Simulation summary

formula  space group  case  theory  result
AlSc$_{5}$N$_{6}$  C2/m  under biaxial strain of -1% in the (001) plane  DFT (PBEsol)  d$_{max}$ from N to its first coordination shell 2.251 Å; ε$_{zz}$ (z normal to the (001) plane) 0.634 %
Nb$_{2}$TaCN$_{2}$  C2  under biaxial strain of +1.2% in the (100) plane  DFT-LDA  d$_{max}$ from N to its first coordination shell 2.251 Å; ε$_{zz}$ (z normal to the (100) plane) -0.783 %
Zr$_{7}$C$_{3}$N$_{4}$  C2/m  under biaxial strain of -0.8% in the (001) plane  DFT (PBE)  d$_{max}$ from N to its first coordination shell 2.345 Å; ε$_{zz}$ (z normal to the (001) plane) 0.473 %
InSc$_{5}$N$_{6}$  P2/m  uniaxial strain ε = +2% along [010]  DFT (PBE)  d$_{max}$ from N to its first coordination shell 2.343 Å; avg. transverse strain ε$_{T}$ -0.386 %
CrMo$_{2}$Ta$_{3}$N$_{6}$  C2/m  under biaxial strain of -2.25% in the (001) plane  DFT (PBE)  d$_{max}$ from N to its first coordination shell 2.256 Å; ε$_{zz}$ (z normal to the (001) plane) 1.127 %
TiMo3N4  P2/m  -1.6% biaxial strain in the (100) plane  r2SCAN meta-GGA  d$_{max}$ from N to its first coordination shell 2.187 Å; ε$_{zz}$ (z normal to the (100) plane) 1.243 %
ordered In$_{0.25}$Al$_{0.75}$N  Cm  uniaxial strain ε = +0.5% along [001]  DFT (PBEsol)  d$_{max}$ from N to its first coordination shell 2.121 Å; avg. transverse strain ε$_{T}$ -0.132 %
Sc$_{4}$YN$_{5}$  C2/m  under biaxial strain of +2% in the (001) plane  r2SCAN meta-GGA  d$_{max}$ from N to its first coordination shell 2.396 Å; ε$_{zz}$ (z normal to the (001) plane) -0.956 %
orthorhombic magnesium silicon nitride  Pna2$_{1}$  under biaxial strain of +0.5% in the (010) plane  DFT (PBE)  d$_{max}$ from N to its first coordination shell 1.774 Å; ε$_{zz}$ (z normal to the (010) plane) -0.405 %
YScIn2N4  Pmmm  +2% uniaxial strain along [001]  DFT (PBEsol)  d$_{max}$ from N to its first coordination shell 2.414 Å; avg. transverse strain ε$_{T}$ -0.427 %
GaB$_{3}$N$_{3}$As  Cm  at 3 GPa  rev-vdW-DF2  d$_{max}$ from N to its first coordination shell 1.577 Å; ΔV/V -6.371 %
Nb$_{2}$CN  C2/m  uniaxial strain ε = +3% along [100]  r2SCAN meta-GGA  d$_{max}$ from N to its first coordination shell 2.416 Å; avg. transverse strain ε$_{T}$ -0.633 %